DFT results

Calculations on Sr₂Y₂AgAuSe₂Te₄ (space group Amm2) with HSE06 yield a mean interatomic distance between silver and its 4 nearest neighbouring atoms of 2.720 Å.
With r2SCAN, we obtain for Co₂Zn₂Ge (space group P3̄m1) (uniaxial strain ∥ [112̄0]: -1.6%) (remark: without LO-TO splitting) a maximum zone-center phonon frequency (no LO-TO splitting) of 303 cm-1.
With WC, we obtain for LaScCu₂O₄ (space group P3̄m1) a computed band gap Eg of 2.22 eV.
With HSE06, we obtain for Si₆C₄SnGe (space group Cm) a formation energy from the elements of 0.52 eV per atom.
Calculations on BeHg₂Se₃ (space group Cmc2₁) with optPBE-vdW (remark: doubtful: the gap is so narrow that the bands may be inverted) yield a harmonic mean of the directional hole effective masses of 0.087 m_0.
Calculations on ZnIn₃AsS₄ (space group P1) with PBEsol (remark: without LO-TO splitting) yield a maximum zone-center phonon frequency (no LO-TO splitting) of 315 cm-1.
Calculations on Sn₂PtS₄Se₂ (space group C2/m) (+1% equibiaxial strain in (100), other strain components zero) with vdW-DF-cx yield a computed band gap Eg of 0.52 eV.
With TPSS, we obtain for Cs₂YScS₄ (space group P3̄m1) a computed Eg (direct) of 2.686 eV.